Calculated properties

* tetragonal AgLaO (100) surface (P4/nmm), t_film = 6.0 Å: DFT (PBEsol) ionization potential 2.48 eV
* trigonal IrLaSbO6 (11-20) surface (P312), t_film = 5.3 Å: HSEsol (remark: doubtful: this k-mesh is coarse for a metal) ionization potential 6.64 eV
* monoclinic Ti2K2O5 (010) surface (C2/m), t_film = 5.7 Å: r2SCAN+D3(BJ)-ATM ionization potential 5.63 eV
* orthorhombic Pb2SrF6 (110) surface (Immm), t_film = 10.1 Å: r2SCAN meta-GGA ionization potential 6.77 eV